First-principles data

harmonic transition-state theory on rev-vdW-DF2 gives the reaction MoO(OH)Cl2* → MoO2Cl2* + H* on Si-terminated Mo5Si3(110) (remark: this method missed its lab check on barriers; a bond is so stretched that an adsorbate may be little more than its pieces) a lg(k_fwd/s⁻¹) at 200 °C of -0.1, a lg(k_fwd/s⁻¹) at 300 °C of 2.2 and a lg(k_fwd/s⁻¹) at 400 °C of 3.9.